At the HSE06 hybrid DFT level, O on N's site next to S on N's site in BN in F-43m (charge +1, spin 1/2, about Cs symmetry, nucleus: N with 4 B at 1.53 to 1.58 Å, 4.0 Å from the atom with the most spin) (remark: this charge is never the stable one; the sign means little, as η is near 1) shows an e²Qq/h (¹⁴N) of -0.43 MHz and a η of 0.97.
According to r2SCAN on HSE06 geometries, Ga on Al's site next to Mg on Al's site in wurtzite AlN in P63mc (charge 0, spin 1/2, about Cs symmetry, nucleus: N with 3 Al at 1.88 to 1.89 Å and 1 Ga at 1.95 Å, 2.99 Å from the atom with the most spin) has an e²Qq/h (¹⁴N) of 1.46 MHz and a Voronoi spin population of the atom of 0.071 electrons.
According to r2SCAN on HSE06 geometries, the Ca_Ga-Sn_Ga complex in wurtzite GaN in P63mc, hexagonal (charge +1, spin 1/2, about C1 symmetry, nucleus: N with 4 Ga at 1.92 to 1.96 Å, 2.87 Å from the atom with the most spin) has an e²Qq/h (¹⁴N) of 0.28 MHz and a Voronoi spin population of the atom of 0.068 electrons.